Crystal	Space group	System	Method	Remark	Result
orthorhombic platinum monosilicide	-	(0 0 1) surface, t_film = 11.8 Å	PET-OMAD-S (machine-learned potential)	-	surface formation energy 1.68 J m-2
tetragonal bismuth oxytelluride (Bi₂O₂Te)	I4/mmm	(1 0 1) surface, t_film = 7.6 Å	r2SCAN	-	electron affinity χ 3.17 eV
tetragonal InGaAl₂N₄	P-42m	neutral N-on-Al antisite (N_Al), 32-atom supercell, elemental reference states	LDA	doubtful: it includes the strain energy of another functional's geometry	formation energy E_f 8.41 eV
WMoTe₄	-	P substituting for Te (P_Te) (site 2 of 4) in a sheet, 4.17% P-doped	PBE	doubtful	work function 4.43 eV